DFT results

compound, symmetry, case, theory, ¹¹B isotropic HFCC [MHz], dipolar hyperfine coupling T of ¹¹B (A∥ = a_iso + 2T) [MHz], boron-11 quadrupole coupling constant (QCC) [MHz], local spin population from Voronoi analysis [electrons]
cubic BN, "F-43m, cubic", "substitutional titanium impurity at the boron site (Ti(B)), charge 0, spin 1/2, about D2d symmetry, nucleus: B with 4 N at 1.55 to 1.57 Å, 4.44 Å from the atom with the most spin, mean of 8 alike", PBEsol on HSE06 geometries, 0.49, 0.27, -0.11, 0.000
4H-SiC, -, "chlorine–boron defect pair (Cl(C)–B(Si)), 4H polytype, charge +1, spin 1/2, on the hexagonal site of C and the quasi-cubic site of Si, about C1 symmetry, nucleus: B with 3 C at 1.64 to 1.65 Å, part of the defect, 3.96 Å from the atom with the most spin", DD-PBE0 on HSE06 geometries, 3.08, 1.77, 4.09, 0.026